First-principles data

Compound, Space group, Case, Functional, Remark, Density of states within about 0.2 eV of the Fermi energy [states/eV per atom]
Cr3C, Pnma, "(010) surface, 13.2 Å film", GGA-PBEsol, -, 0.950
Sr2RhZn(11-20), R3m, film thickness 8.6 Å, r2SCAN+D3(BJ), doubtful, 0.594